According to MACE-MPA-0 (machine-learned potential), Ga6AlInO12 (P1) (remark: doubtful: the cell and its end members may not have kept one structure) has a ΔH_mix relative to Ga3AlO6 (Cm) and Ga3InO6 (Cm) of -2.634 meV atom⁻¹.